Calculated properties

Q: What does harmonic transition-state theory on RPBE//rev-vdW-DF2 give for the reaction Ru(acac)(CO)2* → Ru(acac)(CO)* + CO* on Ru(10-11) (acac: acetylacetonate) (remark: only an estimate, as no saddle converged)?
A: The log10 of the rate constant of the forward reaction in s⁻¹ at 200 °C is 12.5, the log10 of the rate constant of the forward reaction in s⁻¹ at 300 °C is 12.6, the log10 of the rate constant of the forward reaction in s⁻¹ at 400 °C is 12.6 and the common logarithm of the rate constant of the back reaction in s⁻¹ per site, at 300 °C and unit coverages is 11.4.

Task: estimate the transition-state theory on rev-vdW-DF2//r2SCAN+rVV10 result for the etch step *HfF4 + *O + HF(g) + HF(g) → *HfF4-F + *O-H + HF(g) (HF splitting its H-F bond over HfF4 and O, with a second HF as the proton's relay) on F-covered monoclinic HfO2(-111), 18.3 F atoms/nm² (site with one Hf atom initially bonded to three O (1.96, 1.98, 2.22 Å) and four F (2.01, 2.05, 2.14, 2.34 Å), 1.31 nm² surface cell) (remark: not checked against measurements; the products lie above the transition state; the surface is metastable, as it has a lower form).
Answer: common logarithm of the elementary-step rate constant in s⁻¹ at 25 °C, referenced to the adsorbed state -8.9, common logarithm of the elementary-step rate constant in s⁻¹ at 250 °C, referenced to the adsorbed state 0.1 and common logarithm of the elementary-step rate constant in s⁻¹ at 600 °C, referenced to the adsorbed state 5.0

Task: estimate the rev-vdW-DF2 result for free-standing InSe monolayer with Cd at the In site (remark: such values missed their lab check).
Answer: trap level Et − Ev (0/+1) 0.10 eV, trap depth Ec − Et (0/+1) 1.36 eV, charge-state transition energy E(+1/0) on the absolute vacuum scale -6.06 eV, trap level Et − Ev (-1/0) 0.69 eV, trap depth Ec − Et (-1/0) 0.77 eV and charge-state transition energy E(0/-1) on the absolute vacuum scale -5.46 eV

Task: estimate the r2SCAN+rVV10 result for a surface Mo atom (bonded to 2 O and 10 Mo, and to O of the adsorbate; 1.1 Å below the adsorbate-free surface's top heavy atom) beside intact adsorbed RuCpEt(CO)2 on Mo(110), with half a layer of O in threefold hollows (2×1) (coverage 0.89 per nm²).
Answer: length of the shortest molybdenum–oxygen bond 2.04 Å, max. Mo-O bond distance 2.10 Å, minimum bond distance r_min(Mo–Mo) 2.61 Å, d_max(Mo–Mo) 3.19 Å and r(Mo_surf–O_ads) 2.33 Å

Q: What does ωB97M-V//ωB97X-D3(BJ) give for gaseous RuI(CO)4 (name: tetracarbonyliodoruthenium)?
A: The energy change on structural relaxation of the cation after vertical ionization is -0.29 eV and the anion relaxation energy (E_relaxed − E_neutral geometry) is -0.46 eV.

Task: estimate the DD-PBE0 on r2SCAN geometries result for an extra Mg atom in porous organosilicate glass (SiCOH) with two methyl groups to three Si (charge +1, Fermi level at mid-gap, mean over cells' lowest sites) (remark: not checked against measurements; the glass is a bond-switching model).
Answer: solution energy relative to a free Mg atom -1.35 eV

Task: estimate the unimolecular rate theory on r2SCAN-D4//PBE0-D3(BJ) result for gaseous PtF6 (p = 10 Pa, p(N2) = 100 Pa) (remark: the same calculation in ωB97M-V missed its lab check on main-group rates; spin-orbit coupling is treated only roughly).
Answer: log10 of the upper limit to the total single-step unimolecular decomposition rate in s⁻¹ at 100 °C -19.2, log10 of the upper limit to the total single-step unimolecular decomposition rate in s⁻¹ at 200 °C -11.3, log10 of the upper limit to the total single-step unimolecular decomposition rate in s⁻¹ at 300 °C -6.4, log10 of the upper limit to the total single-step unimolecular decomposition rate in s⁻¹ at 400 °C -3.2 and temperature giving an upper bound of 0.01 s⁻¹ on the total first-order rate constant for one-step unimolecular decomposition 450 °C

Task: estimate the r2SCAN+rVV10//rev-vdW-DF2 result for the Zn(C2H5)F* fragmentation step giving ZnF* + C2H5* on an W(110) slab (remark: the same calculation in rev-vdW-DF2 missed its lab check; no saddle, as the path falls straight to the products; further bonds break past the saddle; the top lies below the separated reactants or products).
Answer: peak energy of the proposed reaction pathway with respect to the gaseous reactant -2.50 eV

Task: estimate the r2SCAN result for Mo-site W (WMo) in α-MoSi2 (remark: not checked against measurements).
Answer: V_rel 0.2 Å^3, strain derivative of the formation energy under tensile biaxial strain in the (001) plane -8 meV/% and strain derivative of the defect formation energy under uniaxial tension along [100] -3 meV/%

Q: What does optB88-vdW//rev-vdW-DF2 give for a layer of adsorbed CN on silicon-terminated NbSi2 (10-12) (1.53 nm² surface supercell) (remark: not checked against measurements; the surface itself rearranges; at best metastable in rev-vdW-DF2; may be far too high, as forms that rebuild the surface were set aside)?
A: The integral formation energy per adsorbate at 13.0 nm⁻² coverage, vs. CH4(g), NH3(g) and H2(g) is 2.44 eV.

Q: What does r2SCAN+rVV10 with HSE06 band edges give for Ti at an interstitial site (Ti(i)) in 2H-WSe2 (dopant-favourable growth limit, μ_Ti − μ_Ti(elemental) = -2.1 eV) (remark: a lower state may be missing; an unsure finite-size correction; not checked against measurements)?
A: The defect formation energy at the valence band maximum (q = +4) is 3.27 eV.

Task: estimate the CCSD(T)//ωB97X-D3(BJ) result for the P⁺ + CF3 + 2e⁻ product channel in the electron ionization of gas-phase P(CF3) (remark: not checked against measurements).
Answer: thermochemical threshold Eth(0 K) 13.03 eV

Task: estimate the LAK ΔSCF on r2SCAN geometries result for a Ga atom (with a share of the trapped electrons; neighbours O at 1.84, 1.89 and 1.95 Å; nearest metal Zn at 2.37 Å; 2.61 Å from the defect) at an O vacancy holding one H (charge -1; as H on metal; the missing O was bonded to 3 In and 1 Ga; nearest metals In at 1.8 Å, In at 2.4 Å, Ga at 2.6 Å, In at 3.5 Å and In at 3.6 Å) in amorphous In-Ga-Zn oxide (In:Ga:Zn = 2:1:1) (remark: not checked against measurements; a learned potential made the glass; it may ionize in a larger cell; metals trap two of the electrons, and in HSE06 such forms are almost never as stable as charge +1; includes a lasting rearrangement of the glass; without the cell's charged background, about 0.2 eV higher per unit of positive charge).
Answer: Ga 2p chemical shift in binding energy, referenced to the average of all Ga sites in the defect-free film -1.13 eV

Task: estimate the scalar-relativistic r2SCAN result for an isolated pair of neutral Na and Cs atoms (lowest electronic state found, head-on collision, by centre-of-mass energy) (remark: not checked against measurements).
Answer: turning-point distance for a collision energy of 1 eV 2.499 Å, turning-point distance for a collision energy of 3 eV 2.130 Å, turning-point distance for a collision energy of 10 eV 1.734 Å, turning-point distance for a collision energy of 30 eV 1.380 Å, turning-point distance for a collision energy of 100 eV 1.023 Å and turning-point distance for a collision energy of 300 eV 0.772 Å

Task: estimate the r2SCAN on r2SCAN+rVV10 geometries result for a surface Ru atom (bonded to 6 Al and 4 Ru, and to Cl and Mo of the adsorbate; 0.1 Å above the adsorbate-free surface's top heavy atom) beside reacted MoCl5 (split into Cl4Mo (on Al and Ru) and Cl (on Al and Ru)) on bare RuAl(110) (coverage 1.00 per nm²) (remark: other products may be lower).
Answer: ground-state Bader charge of Ru -1.57 e and Bader charge of Ru with the core hole (hole charge included) -1.43 e

Task: estimate the HSE06 result for interstitial S in β-Ga2O3 (C2/m) (in the lowest form on its migration path) (remark: a rival form or path lies close; not checked against measurements).
Answer: relaxation volume ΔV_rel of the 0 charge state 19.9 Å^3

Task: estimate the PBE0-D3(BJ)/SMD//B3LYP-D4 result for the aqueous cleavage of the Ta-O bond of TaO(OH)2-OTaO(OH)2 (a cluster model of Ta2O5) by H2O2 (keeping its O-O bond) (3 further explicit waters, etchant at 1 mol/L, a path on which the metal first binds the new group) (remark: this method missed its lab check; the change with temperature is unreliable; the metal has fewer neighbors than in many solids, so may react far more easily than its film; the metal may hold too few waters; ωB97M-V's barriers on metals are below measured ones; forms with a further bridge, which can be much lower, were left out).
Answer: log10 of the pseudo-first-order Eyring rate constant per bond in s⁻¹ at 80 °C and 1 mol/L etchant 4.1

Task: estimate the r2SCAN with HSE06 band edges + a polaron self-interaction correction result for O-site Cl (ClO) in ferroelectric LiTaO3 (R3c, #161) (dopant-favourable growth limit, (Δμ_Cl, Δμ_O) = (-2.38, -4.2) eV with respect to the elements) (remark: not converged with the cell's size; not checked against measurements).
Answer: defect formation energy at the valence band maximum (q = 0) 2.63 eV

Q: What does harmonic transition-state theory on RPBE//rev-vdW-DF2 give for the reaction cyclo[C(CH2CH3)CH2CH2CH2CH]* → cyclo[C(CH2CH3)CH2CH2CHCH]* + H* on Ir(211)?
A: The log10 of the rate constant of the forward reaction in s⁻¹ at 200 °C is 10.6, the log10 of the rate constant of the forward reaction in s⁻¹ at 300 °C is 11.0, the log10 of the rate constant of the forward reaction in s⁻¹ at 400 °C is 11.3, the common logarithm of the rate constant of the back reaction in s⁻¹ per site, at 300 °C and unit coverages is 4.8 and the base-10 logarithm of the reactive sticking coefficient at 300 °C is -0.4.

Q: What does r2SCAN+rVV10 give for (benzene)(1,3-cyclohexadiene)ruthenium adsorbed on a full inhibitor layer of acetic acid (bound by AcOH + NH2* → C2H3O2* + NH3; 4.3 per nm²) on amorphous Si3N4 film surface with NH2 and NH site densities of 4.3 and 4.3 nm⁻², respectively (1.16 nm² surface unit cell) (remark: not checked against measurements; one patch of a glass that a learned potential made; the slab has a lower form)?
A: The energy of molecular adsorption, with negative values meaning bound is -0.81 eV.

Task: estimate the ωB97M-V/SMD//B3LYP-D4 result for Si(SiH3)(OH)2-SiH3 + OH⁻ + N(CH3)4⁺ (aqueous Si–Si cleavage, Si cluster model) (3 additional explicit water molecules, 1 M preassociated etchant, associative pathway) (remark: this method missed its lab check).
Answer: Eel(product complex) − Eel(separated reactants) -189.9 kJ/mol

Task: estimate the scalar-relativistic r2SCAN result for a free pair of neutral zinc and rhenium atoms (interaction energy as a fraction of the bare internuclear repulsion, lowest state identified) (remark: not checked against measurements; lacks spin-orbit coupling, which matters here).
Answer: interatomic screening function at 1.6 Å separation 0.000567, interatomic screening function at 1.8 Å separation 0.000264, interatomic screening function at 2 Å separation 0.000103, interatomic screening function at 2.2 Å separation 2.52e-05, interatomic screening function at 2.4 Å separation -1.94e-06 and interatomic screening function at 2.6 Å separation -1.5e-05

Task: estimate the PBEsol at r2SCAN's lattice result for the C–N complex (CO–NO) in alpha-quartz SiO2 (P3_221, #154) (charge +1, C1 symmetry, local vibrational mode: the 2nd highest of 2, in a phonon gap) (remark: its lab check passed, but had no case like this; may lie within the host's longitudinal optical band).
Answer: harmonic vibrational frequency 880 cm^-1

Task: estimate the rev-vdW-DF2//r2SCAN+rVV10 result for SF6* on rutile TiO2(110) chlorinated with 2.6 on-top and 2.6 bridging Cl per nm² (molecularly adsorbed at 0.87 per nm²) (remark: not checked against measurements; depends on the slab's thickness).
Answer: adsorption energy E_ads (negative = exothermic) -0.33 eV